Simulation summary

According to GGA-PBEsol, bcc Ru (remark: doubtful: the cell is unstable against strain in DFT) has an elastic constant C11 of 62.91 GPa, an elastic constant C12 of 441.1 GPa and an elastic constant C44 of 198.3 GPa.
At the PW91 level, Sc2BN3 (P-3m1) (remark: doubtful: the cell is unstable against strain in DFT) shows an elastic constant C11 of 134.8 GPa, an elastic constant C12 of 408.9 GPa, an elastic constant C13 of 109.5 GPa, an elastic constant C33 of 461.4 GPa and an elastic constant C44 of -37.03 GPa.
At the r²SCAN level, B2 PtTi (Pm-3m) (remark: doubtful: the cell is unstable against strain in DFT) shows an elastic constant C11 of 171.5 GPa, an elastic constant C12 of 216.6 GPa and an elastic constant C44 of 49.81 GPa.
At the PET-OMat-S (machine-learned potential) level, trigonal Zr2InS3 (No. 164) shows an elastic constant C11 of 108.0 GPa, an elastic constant C12 of 34.94 GPa, an elastic constant C13 of 19.28 GPa, an elastic constant C33 of 38.11 GPa and an elastic constant C44 of -5.98 GPa.
According to PET-MAD-S 1.6 (machine-learned potential), cubic LaGa6 (No. 221) (remark: doubtful: the cell is unstable against strain in DFT) has an elastic constant C11 of 90.89 GPa, an elastic constant C12 of 20.38 GPa and an elastic constant C44 of -19.59 GPa.
According to SevenNet-0 (machine-learned potential), trigonal In2HfTiSi2 (No. 164) has an elastic constant C11 of 127.5 GPa, an elastic constant C12 of 144.1 GPa, an elastic constant C13 of 70.79 GPa, an elastic constant C33 of 184.8 GPa and an elastic constant C44 of 17.77 GPa.
At the MACE-MPA-0 (machine-learned potential) level, trigonal NaAu3O2 (No. 164) shows an elastic constant C11 of 19.81 GPa, an elastic constant C12 of 19.19 GPa, an elastic constant C13 of 5.02 GPa, an elastic constant C33 of 17.56 GPa and an elastic constant C44 of -3.50 GPa.
According to PET-OMat-S (machine-learned potential), hexagonal CoRhAs (No. 189) has an elastic constant C11 of 101.7 GPa, an elastic constant C12 of 340.2 GPa, an elastic constant C13 of 118.1 GPa, an elastic constant C33 of 187.1 GPa and an elastic constant C44 of 61.31 GPa.
At the GGA-PBEsol level, AuAg2Sn (Fm-3m) (remark: doubtful: the cell is unstable against strain in DFT) shows an elastic constant C11 of 96.08 GPa, an elastic constant C12 of 112.8 GPa and an elastic constant C44 of 41.57 GPa.
According to SevenNet-0 (machine-learned potential), trigonal K3NaSe2O6 (No. 147) has an elastic constant C11 of 31.61 GPa, an elastic constant C12 of 42.59 GPa, an elastic constant C13 of 12.32 GPa, an elastic constant C33 of 42.06 GPa and an elastic constant C44 of 3.38 GPa.
At the EAM (force field) level, MoNi (P-6m2) (remark: doubtful: the cell is unstable against strain in DFT) shows an elastic constant C11 of 93.06 GPa, an elastic constant C12 of 100.9 GPa, an elastic constant C13 of 49.27 GPa, an elastic constant C33 of 207.4 GPa and an elastic constant C44 of 29.62 GPa.
At the PET-MAD-S 1.6+D3(BJ) (machine-learned potential) level, rhombohedral BaHgF2Cl2 (No. 166) shows an elastic constant C11 of 17.76 GPa, an elastic constant C12 of 44.49 GPa, an elastic constant C13 of 15.17 GPa, an elastic constant C33 of 42.95 GPa and an elastic constant C44 of -1.43 GPa.
At the PET-MAD-S 1.6 (machine-learned potential) level, hexagonal TiZrC2 (No. 186) shows an elastic constant C11 of 211.7 GPa, an elastic constant C12 of 217.7 GPa, an elastic constant C13 of 89.43 GPa, an elastic constant C33 of 232.8 GPa and an elastic constant C44 of 93.42 GPa.
According to PET-OMat-S (machine-learned potential), Tl2InScF6 (Fm-3m) has an elastic constant C11 of 58.54 GPa, an elastic constant C12 of 23.60 GPa and an elastic constant C44 of -13.27 GPa.
At the GGA-PBEsol level, Ti (Im-3m) (remark: doubtful: the cell is unstable against strain in DFT) shows an elastic constant C11 of 100.4 GPa, an elastic constant C12 of 119.6 GPa and an elastic constant C44 of 40.15 GPa.
According to MACE-MPA-0 (machine-learned potential), ScBPAs (R3m) has an elastic constant C11 of 80.76 GPa, an elastic constant C12 of 25.98 GPa, an elastic constant C13 of 32.18 GPa, an elastic constant C33 of 188.7 GPa and an elastic constant C44 of -11.05 GPa.
According to PBE+D3(BJ), trigonal SiSSe (No. 156) (remark: doubtful) has an elastic constant C11 of 182.7 GPa.
According to GGA-PBEsol, trigonal K3NaTe2O8 (No. 164) has an elastic constant C11 of 44.14 GPa, an elastic constant C12 of 21.26 GPa, an elastic constant C13 of 10.72 GPa, an elastic constant C33 of 76.43 GPa and an elastic constant C44 of -1.15 GPa.
According to SevenNet-l3i5 (machine-learned potential), tetragonal Mn2CoFe (No. 123) (remark: doubtful: it relaxed to a cell whose proportions differ from the given one's by over 8%) has an elastic constant C11 of 175.4 GPa, an elastic constant C12 of 244.4 GPa, an elastic constant C13 of 214.9 GPa, an elastic constant C33 of 364.3 GPa and an elastic constant C44 of 159.4 GPa.
At the MACE-MPA-0 (machine-learned potential) level, tetragonal IrAl2 (No. 139) (remark: doubtful: the cell is unstable against strain in DFT) shows an elastic constant C11 of 111.4 GPa, an elastic constant C12 of 204.0 GPa, an elastic constant C13 of 119.4 GPa, an elastic constant C33 of 435.8 GPa and an elastic constant C44 of 141.0 GPa.
At the r²SCAN level, 3C-GeC (remark: doubtful) shows an elastic constant C11 of 337.8 GPa, a VRH Poisson's ratio of 0.168 and a longitudinal sound velocity vl (polycrystalline) of 8.239 km/s.
According to PET-OMAD-S (machine-learned potential), rhombohedral GePb3C3Sn (No. 160) has an elastic constant C11 of 121.3 GPa, an elastic constant C12 of 47.71 GPa, an elastic constant C13 of 59.58 GPa, an elastic constant C33 of 91.05 GPa and an elastic constant C44 of -11.00 GPa.
At the GGA-PBEsol level, tetragonal MgHfO3 (No. 99) (remark: doubtful: the cell is unstable against strain in DFT) shows an elastic constant C11 of 223.8 GPa, an elastic constant C12 of 29.57 GPa, an elastic constant C13 of 96.41 GPa, an elastic constant C33 of 120.1 GPa and an elastic constant C44 of -90.29 GPa.
According to DFT-LDA, hexagonal Lu2GaP3 (No. 187) (remark: doubtful: the cell is unstable against strain in DFT) has an elastic constant C11 of 156.6 GPa, an elastic constant C12 of 56.15 GPa, an elastic constant C13 of 59.10 GPa, an elastic constant C33 of 186.4 GPa and an elastic constant C44 of -360.2 GPa.
At the CHGNet 0.3.0 (machine-learned potential) level, S (Pm-3m) shows an elastic constant C11 of 88.58 GPa, an elastic constant C12 of 98.02 GPa and an elastic constant C44 of 12.41 GPa.
According to MACE-MPA-0 (machine-learned potential), tetragonal LaZnSb2 (No. 129) (remark: doubtful: it relaxed to a cell whose proportions differ from the given one's by over 8%) has an elastic constant C11 of 77.49 GPa, an elastic constant C12 of 41.08 GPa, an elastic constant C13 of 30.08 GPa, an elastic constant C33 of 55.33 GPa and an elastic constant C44 of -24.00 GPa.
According to PET-OMat-S (machine-learned potential), hexagonal Mn2SbCd (No. 187) has an elastic constant C11 of 43.74 GPa, an elastic constant C12 of 46.38 GPa, an elastic constant C13 of 37.62 GPa, an elastic constant C33 of 64.47 GPa and an elastic constant C44 of 35.98 GPa.
According to PET-OMat-S (machine-learned potential), rhombohedral LiPd4AuAl2 (No. 166) has an elastic constant C11 of 187.8 GPa, an elastic constant C12 of 119.5 GPa, an elastic constant C13 of 104.7 GPa, an elastic constant C33 of 159.0 GPa and an elastic constant C44 of 28.68 GPa.
According to GGA-PBE, HfO2 (Fm-3m) (on the lattice of CeO2) has an elastic constant C11 of 308.5 GPa, an elastic constant C12 of -46.53 GPa and an elastic constant C44 of -4.91 GPa.
According to SevenNet-0 (machine-learned potential), cubic Cr3GaP (No. 221) has an elastic constant C11 of 332.4 GPa, an elastic constant C12 of 57.85 GPa and an elastic constant C44 of -0.96 GPa.
At the SevenNet-0+D3(BJ) (machine-learned potential) level, tetragonal Li4SrTe2Br2 (No. 123) (in the Li4SrSe2Br2 lattice) shows an elastic constant C11 of 62.83 GPa, an elastic constant C12 of 29.42 GPa, an elastic constant C13 of 39.65 GPa, an elastic constant C33 of 78.62 GPa and an elastic constant C44 of -8.13 GPa.
At the PET-OMat-S (machine-learned potential) level, rhombohedral FeCoNi6 (No. 166) shows an elastic constant C11 of 313.6 GPa, an elastic constant C12 of 148.8 GPa, an elastic constant C13 of 86.46 GPa, an elastic constant C33 of 376.3 GPa and an elastic constant C44 of 20.26 GPa.